{"compound": "Ti6C3N2", "space_group": "C2/m", "method": "DFT-PBEsol", "volume [Å³ per atom]": 10.6}
{"compound": "PtAl5", "space_group": "I4/mcm", "system": "Co substituting for Pt, 1 in 4", "method": "DFT-PBEsol", "substitution energy [eV]": 0.94}
{"compound": "Cr3Si-type Mo3Si", "system": "Ni substitutional on Si (NiSi), 1 in every 8 substituted", "method": "OFR2", "remark": "doubtful: it includes the strain energy of another functional's geometry", "substitution energy [eV]": 1.04}
{"compound": "LiCNS", "space_group": "Pnma", "system": "neutral S vacancy, 32-atom cell, from the pure elements", "method": "hybrid DFT (HSE06)", "remark": "doubtful: it includes the strain energy of another functional's geometry", "formation energy [eV]": 1.16}
{"compound": "monoclinic ZrO2", "space_group": "P21/c", "system": "Ge substitutional on O (GeO) (3-fold site), 1 in every 16 substituted", "method": "r2SCAN+D3(BJ)", "substitution energy [eV]": 9.92}
{"compound": "YZrN2", "space_group": "P4/mmm", "method": "hybrid DFT (HSE06)", "calculated band gap [eV]": 0.00}
{"compound": "La2Cr2CSi2", "space_group": "I4/mmm", "system": "(100) slab, 6.0 Å thick", "method": "DFT (r2SCAN)", "remark": "doubtful", "mean distance to the nearest neighbour [Å]": 2.301, "distance between the film's outermost nuclei [Å]": 4.331, "shortest distance between two atoms [Å]": 1.911}
{"compound": "Ti3TaIn2C2", "space_group": "P3m1", "system": "W substituting for Ta, 1 in 4", "method": "optB86b-vdW", "density of states within about 0.4 eV of the Fermi level [states/eV per atom]": 0.374}
{"compound": "Sr2Ir4SnSb3", "space_group": "P-4m2", "method": "DFT (r2SCAN)", "density of states within about 0.4 eV of the Fermi level [states/eV per atom]": 0.516}
{"compound": "Sr4IrAu", "space_group": "P4/mmm", "system": "(101) surface, 8.5 Å film", "method": "DFT (r2SCAN)", "density of states within about 0.2 eV of the Fermi level [states/eV per atom]": 0.420}
{"compound": "ScAu2Si", "space_group": "Cmcm", "system": "(110) surface, 11.1 Å film", "method": "HISS", "calculated band gap [eV]": 0.00}
{"compound": "CuAuSn", "space_group": "F-43m", "system": "(110) surface, 4.3 Å film", "method": "DFT (r2SCAN)", "work function [eV]": 4.33}
{"compound": "Ba2Au3Si", "space_group": "Pmm2", "system": "neutral interstitial O atom (O(i)), 24-atom supercell", "method": "DFT (LDA)", "density of states within about 0.4 eV of the Fermi level [states/eV per atom]": 0.419}
{"compound": "Ti4FeZn", "space_group": "P4/mmm", "system": "neutral vacant Ti site (VTi) (13-fold site), 24-atom supercell", "method": "optB86b-vdW", "density of states within about 0.4 eV of the Fermi level [states/eV per atom]": 1.074}
{"compound": "AuCuSn2", "space_group": "R-3", "system": "(11-20) slab, 3.7 Å thick", "method": "DFT-PBEsol", "density of states within about 0.2 eV of the Fermi level [states/eV per atom]": 0.596}
{"compound": "FePtCu2", "space_group": "I-4m2", "system": "(100) slab, 3.7 Å thick", "method": "PBEsol+DMFT", "largest lasting moment of a d shell in the paramagnet [μB]": 2.866, "largest instantaneous moment of a d shell [μB]": 2.968}